1. amorphous In-Ga-Zn oxide (In:Ga:Zn = 3:1:1), In atom (neighbours O at 2.09, 2.12, 2.17, 2.24 and 2.25 Å; nearest metal Ga at 2.97 Å; 6.62 Å from the defect) at an O vacancy holding one H (charge 0; as H on metal; the missing O was bonded to 2 In and 2 Zn; nearest metals Zn at 1.9 Å, In at 2.3 Å, In at 2.3 Å, Zn at 2.5 Å and Zn at 3.1 Å): r²SCAN (remark: not checked against measurements; a learned potential made the glass; it may ionize in a larger cell; this method's Ga and In couplings were 30 to 70% too small in two measured radicals; the isotropic part lacks core polarization; this form is never the stable one in HSE06) a_iso(¹¹⁵In) 115 MHz, ¹¹⁵In hyperfine coupling tensor principal component (smallest in magnitude) 114 MHz, intermediate-magnitude principal value of the ¹¹⁵In hyperfine tensor 114 MHz, largest-magnitude principal value of the ¹¹⁵In hyperfine tensor 117 MHz
2. wurtzite Al0.67Sc0.33N(0001) film sandwiched between two W(110) electrodes under short-circuit boundary conditions, 8 cation planes thick, ordered alloy with zigzag chains of the rarer cation, bcc W strained to fit the film, abrupt single-domain model, with 1/3 N removed for each outermost cation at its top interface, polarized toward the top interface, planes counted from the interface that the polarization points away from: r²SCAN+rVV10 (remark: not checked against measurements) mean net Bader charge on the cations of cation layer 7 2.08 e, mean net Bader charge on the cations of cation layer 8 1.58 e
3. oxygen vacancy near the Al2SiO5/GaN(0001) interface, 3.3 Å into the amorphous Al2SiO5 from interface 2, the N face, (000-1), of GaN against Al2SiO5, at a site bonded to 1 Al + 1 Si: TASK (remark: one site in one model; a nearby site is lower; a lower state of another sort isn't counted; includes a wider rearrangement of the stack; a lower structure may be missing; the same calculation in HSE06 missed its lab check) E(+2/0) − E_V, with E_V of GaN 2.21 eV
4. Hf0.5Zr0.5O2 (polar orthorhombic Pca2₁) doped with Ba on 3.12% of the cation sublattice and charge-balanced by vacancies on 1.56% of O sites, (001) film at -1% biaxial strain, one quasi-random Zr16Hf15BaO63 cell, uniform polarization reversal through the tetragonal structure: r²SCAN (remark: not checked against measurements) activation barrier for ferroelectric switching 65.6 meV per formula unit, E_reversed − E_initial (dopants fixed in place) 52.3 meV per formula unit, spontaneous polarization P_s (half the switched charge along c) 48.4 μC/cm2
5. the reaction Zr(CH3C(CH2)CH3)Br3* → ZrBr3* + CH3C(CH2)CH3* on Al-terminated D023-ZrAl3(110): harmonic transition-state theory on rev-vdW-DF2 (remark: this method missed its lab check on barriers; close to its periodic image, so may depend on the cell's size) lg(k_fwd/s⁻¹) at 200 °C 1.8, lg(k_fwd/s⁻¹) at 300 °C 3.8, lg(k_fwd/s⁻¹) at 400 °C 5.3, log10 of the reverse rate constant in s⁻¹ at 300 °C, per site at unit coverages 6.7
6. transition state of the gas-phase oxidative addition Rh(EtCp) + CH3OH → RhH(CH3O)(EtCp), triplet path: ωB97X-D3(BJ) imaginary frequency magnitude 1180 cm-1, q_Hirshfeld (first reactant fragment) 0.15 e, net spin population on the first reactant fragment 1.72
7. H-terminated Ge(100)-(2×1) (one H per dimer atom), O atom (in Cl2MoO2; bonded to Mo) of reacted MoO2Cl2 (inserted into a surface Ge-Ge bond), coverage 0.78 per nm²: HSE06 ΔSCF on r²SCAN+rVV10 geometries (remark: its lab check passed, but had no case like this; other products may be lower; less sure, as electrons probably drifted into a level that the hole pulls down) binding energy E_b of the oxygen 1s level with respect to the vacuum level of the surface without adsorbates (calibrated to one measured line) 535.53 eV
8. the gas-phase dissociative electron attachment e⁻ + Te(NEt2)(OH) → Te(OH) + NEt2⁻: r²SCAN-D4//ωB97X-D3(BJ) (remark: not checked against measurements) 0 K thermochemical threshold energy 1.16 eV